trigonal Ca4V2O9 (#165); r2SCAN; energy separation ΔE to the next valence band 0.00 eV
triclinic C8H8Cl2N4 (#2); r2SCAN+rVV10; energy separation ΔE to the next valence band 0.24 eV
monoclinic Li2TiS3 (#12); r2SCAN; energy separation ΔE to the next valence band 0.00 eV
orthorhombic Tl2PtS2 (#55); r2SCAN; energy separation ΔE to the next valence band 0.89 eV
tetragonal Sr2Ca2Sb2S (#139); r2SCAN+rVV10; energy separation ΔE to the next valence band 0.08 eV
KLiSeO3·2H2O (P1); r2SCAN; energy separation ΔE to the next valence band 0.55 eV
Tl4GeSiS6 (P1); r2SCAN+rVV10; energy separation ΔE to the next valence band 0.03 eV
RbNdTe4 (P4/nbm); r2SCAN+rVV10; energy separation ΔE to the next valence band 0.70 eV
monoclinic LaCuTeS (#14); r2SCAN; energy separation ΔE to the next valence band 0.00 eV
pyrochlore samarium stannate; r2SCAN; energy separation ΔE to the next valence band 0.00 eV
monoclinic AgCuTiS3 (#11); r2SCAN; energy separation ΔE to the next valence band 0.52 eV
monoclinic RbTlHgCl4 (#11); r2SCAN+rVV10; energy separation ΔE to the next valence band 0.00 eV